Calculated properties

According to DFT-r2SCAN, Ca2Au3Si (R-3m) (on the lattice of Ca2Pd3Si) has a density of states within about 0.2 eV of the Fermi energy of 0.328 states/eV per atom.